Simulation summary

According to r2SCAN+rVV10, a (110)-oriented Al2MgSiAs4 surface (I-4, no. 82) (remark: may be polar) has a specific surface energy of 0.93 J/m².